We ran PET-MAD-S 1.6 (machine-learned potential) on tetragonal ordered Mg0.5Hg0.5Se (P-4m2, tetragonal) and found that its V/N is 28.0 A^3/atom. We ran DFT-PBEsol on trigonal TiRhAl2 (P3m1, trigonal) and found that its direction-averaged ρλ is 9.925 10⁻¹⁶ Ω m², its ρλ perpendicular to the c-axis is 8.931 10⁻¹⁶ Ω m², its ρ × λ parallel to the c axis is 12.77 10⁻¹⁶ Ω m², its ν (Hill average) is 0.293, its polycrystalline P-wave velocity is 6.035 km s⁻¹ and its polycrystalline shear wave velocity is 3.263 km s⁻¹. We ran SevenNet-0 (machine-learned potential) on tetragonal TiHfCO (P4/mmm, tetragonal) and found that its polycrystalline shear modulus in the Voigt-Reuss-Hill approximation is 95.08 GPa, its VRH Young's modulus is 251.7 GPa, its c11 is 354.8 GPa, its c12 is 234.1 GPa, its c13 is 123.9 GPa and its c33 is 468.7 GPa. We ran DFT-PBEsol on hexagonal Ti2InB (P63/mmc, hexagonal) and found that its enthalpy of formation is -0.41 eV/atom.